[rev-vdW-DF2//r2SCAN+rVV10] Si0.5Ge0.5(100)-(2×1), with one Cl on each dimer atom, etch step (*Si)SiCl3 → *SiCl + SiCl2(g) (SiCl2 leaving; once the site has reacted with 2 HCl), at the Si that starts bonded to Cl at 2.04, Cl at 2.04, Cl at 2.04 and Si at 2.38 Å, whose 2.04 Å bond breaks, whose 2.38 Å bond breaks, 1.22 nm² cell (remark: r2SCAN+rVV10 missed its lab check on barriers; includes the strain of a crowded layer; may include the relief of strain in an etched pit; one random arrangement of the alloy): reverse barrier height measured from the adsorbed product state = 0.40 eV
[HSE06] a Si dangling bond (backed by three Si) near the interface of HfO2 on Si(001), 0.7 Å into the Si from interface 2, the lower (001) face of Si against HfO2, total charge 0, reaction: Si-H + NH3 → Si-NH2 + H2 (remark: one path at one site in one model; an end point may not be fully relaxed; more than one step, with one saddle converged; the products have a lower arrangement; not checked against measurements): reverse activation energy = 1.17 eV
[HSE06-D3(BJ)//r2SCAN+rVV10] α-cristobalite SiO2(101) with 4.9 single silanols per nm², etch step (*O)3Si(OH) + HF(g) + NH3(g) → (*O)2SiF(OH) + *OH + NH3(g) (HF breaking the Si-O back bond, with NH3 as the proton's relay), 1.63 nm² cell (remark: r2SCAN+rVV10 missed its lab check on barriers; a barrierless path may exist; a higher saddle may lie on the way; the product is barely a minimum; the saddle covers only a later part of the step; the saddle covers only part of the step): E_a,rev (from the adsorbed products) = 0.01 eV